Calculated properties

ωB97M-V//ωB97X-D3(BJ) run on gaseous Cr(CO)4(NMe3)⁺, quartet, cation of: tetracarbonyl(trimethylamine)chromium (remark: a ground state's spin is unsure) finished: electronic energy of the doublet relative to the quartet = 0.09 eV
B2GP-PLYP-D3(BJ)//ωB97X-D3(BJ) run on gaseous Cr(CO)4(CNMe)⁺, quartet, cation of: tetracarbonyl(methyl isocyanide)chromium (remark: a ground state's spin is unsure; spin-contaminated) finished: electronic energy of the doublet relative to the quartet = -0.39 eV